Calculated properties

r2SCAN run on non-crystalline InGaZnO4, O atom (bonded to 1 In, 1 Ga and 1 Zn; 2.93 Å from the defect) at interstitial H (charge +1; as a hydroxyl; nearest metals In at 2.5 Å, Ga at 2.6 Å, Ga at 2.7 Å, Zn at 2.7 Å and In at 3.0 Å) (remark: such values missed their lab check; a learned potential made the glass) finished: quadrupole coupling C_Q of ¹⁷O = -4.88 MHz, field-gradient asymmetry η = 0.75